We ran r²SCAN on Si3Ge (P-4m2) with As on 0.521% of the Si sites (1.9×10²⁰ cm⁻³) (ordered alloy, periodic array of neutral dopants, site beside 2 Si and 2 Ge, at the undoped r2SCAN lattice, site symmetry mm2) (remark: not checked against measurements; another form is close in energy, and other methods may prefer it) and found that its change from spin-orbit coupling in the Fermi level's depth in the band (undoped host with as many electrons in rigid bands) is 0.000 eV.
We ran r²SCAN on Zn₂SnO₄ (P₄₁₂₂) with Hf/(Hf+Zn) = 3.12% (7.7×10²⁰ cm⁻³) (periodic array of neutral dopants, site beside 6 O, at the undoped r2SCAN lattice) (remark: not checked against measurements) and found that its change from spin-orbit coupling in the Fermi level's depth in the band (undoped host with as many electrons in rigid bands) is 0.000 eV.